Calculated properties

monoclinic CoB2O4 in C2/c, monoclinic was studied in r²SCAN+U, where its net spin moment equals 0.00 Bohr magnetons per atom. Within r²SCAN+rVV10, monoclinic Ta2MoS6 in Cm, monoclinic is found to have a net spin moment of 0.00 Bohr magnetons per atom. monoclinic MnPt2Te6 in C2/m, monoclinic was studied in r²SCAN+rVV10, where its net spin moment equals 0.36 Bohr magnetons per atom. cubic MoP2O7 in Pa-3, cubic was studied in r²SCAN+U, where its net spin moment equals 0.20 Bohr magnetons per atom.